DFT results

DFT-LDA gives SnSi<sub>5</sub> (P3m1) (remark: doubtful: the gap is so narrow that the bands may be crossed or inverted) a computed E<sub>g</sub>^dir of 0.390 eV.

r2SCAN meta-GGA gives Ta2PtAl3 (P63/mmc) an electron-phonon resistivity at 300 K of 20 uOhm cm.

r2SCAN meta-GGA predicts that SnGe<sub>6</sub>Si (P3m1) (at 0.5 GPa) has a volume per atom of 24 Å³/atom.

optB88-vdW predicts that fluorite-type PtSn2 (Fm-3m) (remark: without LO-TO splitting) has a highest-frequency Γ mode without LO–TO splitting of 129 1/cm.

MACE-MPA-0 (machine-learned potential) predicts that Hf<sub>2</sub>Ir (P4/mmm) has a volume per atom of 19 Å³/atom.

HSE06 hybrid DFT predicts that Ga<sub>2</sub>Se<sub>2</sub>Te (I4<sub>1</sub>md) has a lowest zone-center optical phonon frequency (negative if imaginary) of 42.50 1/cm.

r2SCAN meta-GGA predicts that LaOsSi<sub>3</sub> (I4mm) has a theoretical density of 7.478 g cm⁻³, a mean NN distance of 2.522 angstrom, an a-axis length of 4.283 angstrom, a c lattice constant of 10.01 angstrom and a ⟨d⟩ from the Os site to its 5 NNs of 2.379 angstrom.

r2SCAN meta-GGA gives In<sub>3</sub>Al<sub>2</sub>GaP<sub>6</sub> (C2/m) a lowest zone-center optical phonon frequency (negative if imaginary) of 66.49 1/cm.

r²SCAN-L gives RuPb<sub>2</sub> (I4/mcm) a volume per atom of 22 Å³/atom.

r²SCAN-L gives Li<sub>2</sub>PtSb (F-43m) a volume per atom of 16 Å³/atom.

HSE12s predicts that In<sub>3</sub>AlAsSb<sub>3</sub> (Amm2) has a computed E<sub>g</sub>^dir of 0.415 eV and a direction-averaged hole mass m<sub>h</sub> (harmonic mean) of 0.085 m_0.

GAM gives CuSnBi (F-43m) a compression modulus of 46 GPa.